Calculated properties

Cd2ZnSSe2(100) surface (I-4m2), 4.2 Å thin film | HSE06@PBE | computed smallest direct gap 2.864 eV
K3AuGe4(100) surface (Pmmn), 16.4 Å thin film | DFT-PBEsol | computed smallest direct gap 0.289 eV